formula & space group & functional & result & experiment \\
\hline
α-YSF & P4/nmm & DD-r2SCANH with spin-orbit coupling & offset of the lowest direct gap above the band gap computed with DD-r²SCANH 0.00 eV & - \\
W2KrTe4 & P-3m1 & r2SCAN+rVV10 & ρ 8.17 g/cm^3; formation energy with respect to competing phases 46 meV per atom; cohesive energy per atom 3.90 eV/atom & - \\
monoclinic Cu$_2$SiS$_3$ & - & r2SCAN+rVV10 & ρ 4.04 g/cm^3; formation energy with respect to competing phases 3 meV per atom; cohesive energy per atom 4.27 eV/atom & density = 3.63 g/cm³ (low-temperature) \\
RbLiTe & P4/nmm & GGA-PBE & ρ 3.69 g/cm^3; formation energy with respect to competing phases -40 meV per atom; cohesive energy per atom 2.67 eV/atom & - \\
LuPaIr$_2$ & C2/m, no. 12 & GGA-PBEsol & formation energy from the elements -0.9 eV/atom & - \\
TiNi6Al & P4/mmm & GGA-PBEsol & theoretical bandgap 0.0 eV & - \\
Mn$_5$Ni$_2$Zn$_2$Ga & C2/m, no. 12 & r²SCAN & formation energy from the elements -0.2 eV/atom & - \\
KIOF$_4$ & P4/n, no. 85 & G0W0 with spin-orbit coupling & theoretical bandgap 8.7 eV & - \\
Ca2Rh5B4 & Fmmm & GGA-PBE & ρ 6.96 g/cm^3; formation energy with respect to competing phases 3 meV per atom; cohesive energy per atom 5.84 eV/atom; electronic density of states at the Fermi level N(E$_F$) 0.40 per eV per atom & - \\
V$_4$FeGe$_3$ & P$\bar{3}$1m, no. 162 & GGA-PBEsol & formation energy from the elements -0.3 eV/atom & - \\
Co$_2$FeSb & Fm$\bar{3}$m, no. 225 & r²SCAN & formation energy from the elements 0.1 eV/atom & - \\
CsGdO2 & P63/mmc & r²SCAN & largest local moment 6.87 μ_B; saturation magnetization 0.00 T; energy by which FM order is favored over the best competing order -4 meV per magnetic atom & - \\
Na$_4$UO$_5$ & I4/m, no. 87 & r²SCAN & theoretical bandgap 2.4 eV & - \\
TlHgI3 & Pnma & r2SCAN+rVV10 & ρ 6.86 g/cm^3; formation energy with respect to competing phases 17 meV per atom; cohesive energy per atom 1.98 eV/atom & - \\
cubic PaPd2Sn & No. 225 & r²SCAN & largest local moment 0.60 μ_B; saturation magnetization 0.11 T; magnitude of the spin polarization at the Fermi level 12 %; energy by which FM order is favored over the best competing order 16 meV per magnetic atom & - \\
CdZn$_3$Te$_4$ & Pm, no. 6 & HSEsol & formation energy from the elements -0.6 eV/atom & - \\